Computed values

Calculations on Hg6TeO6F6 [R-3] with DFT-HSE06 yield a calculated direct gap Eg^dir of 1.13 eV.

Calculations on PdAs [P63/mmc] with DFT-r2SCAN yield a total magnetic moment per atom of 0.0 Bohr magnetons per atom.

Calculations on full-Heusler Ni2ZrGa with DFT-r2SCAN yield a ΔEf of -0.5 eV atom⁻¹.

Calculations on NaLi5Zn3S6 [P31m] with DFT-r2SCAN (remark: without LO-TO splitting) yield a top zone-centre optical mode of 458 cm^-1.